{"formula": "rock-salt YSe", "sg": "Fm-3m, no. 225", "xc": "anisotropic Eliashberg theory in PBEsol", "superconducting temperature by anisotropic Eliashberg theory [K]": 4.2, "measured": "superconducting temperature 2.5 K (NaCl type)"}